Crystal & Case & Functional & Minimum intra-cluster Sb-Sb bond length [Å] & Minimum distance to surface Al atoms [Å] & Cluster charge by Bader (QTAIM) partitioning [e] & net spin magnetisation of the cluster by Hirshfeld partitioning [μ_B] & Binding energy of the cluster to the surface, relative to the free cluster in the same frozen geometry (positive if bound) [eV] \\
\hline
Sb_4 cluster on the clean α-Al$_{2}$O$_{3}$(0001) surface & most stable isomer not lying flat on the surface & r2SCAN+rVV10 & 2.81 & 3.04 & 0.09 & 0.0 & 1.07 \\